First-principles data

We ran HSE06@PBE on tetragonal CdTeMoO6 in P-421m and found that its computed band gap is 4.52 eV. When it is measured, the band gap is 3.59 eV (tetragonal).
We ran HSE06 on tetragonal NaRbSn2I6 in P4/mmm and found that its computed band gap is 0.95 eV.
We ran PET-OMat-S (machine-learned potential) on orthorhombic iron(III) vanadate in Cmmm and found that its shear modulus (Hill average) is 86.87 GPa and its Young's modulus (Hill average) is 222.6 GPa.
When rock-salt zirconium(III) nitride in Fm-3m is calculated with vdW-DF-cx, the density of states within about 0.2 eV of the Fermi level is 0.327 states/eV per atom and the mean Fermi velocity is 10.42 10⁵ m/s.
We ran rev-vdW-DF2 on tetragonal SnGeO2 in P4/nmm and found that its volume is 16.0 Å³/atom.
We ran GFN1-xTB (tight binding) on B2NP in R3m (+0.8% biaxial strain in the (11-20) plane) and found that its energy relative to the unstrained cell is 1.919 meV/atom and its mean in-plane stress, positive in tension is 4.219 GPa.
When SnZn2O3 in Cmc21 is calculated with PBE, the volume is 14.2 Å³/atom.
When YSc4N5 in I4/m is calculated with PBEsol (remark: without LO-TO splitting), the highest zone-center phonon is 566 cm-1.
We ran PET-OMat-S (machine-learned potential) on PbSi4C5 in R3m (remark: without LO-TO splitting) and found that its highest zone-center phonon is 899 cm-1.
We ran PBEsol on GaAlSe3 in Cm and found that its mean distance from the Se site to its first shell of neighbours is 2.522 Å.
When zinc-blende gallium monoarsenide (shear strain of +4.5% between the [110] and [001] directions) is calculated with r2SCAN+D3(BJ), the energy relative to the unstrained cell is 8.625 meV/atom and the shear stress is 2.736 GPa.
We ran RPBE on hexagonal tantalum monophosphide in P-6m2 and found that its volume is 16.1 Å³/atom.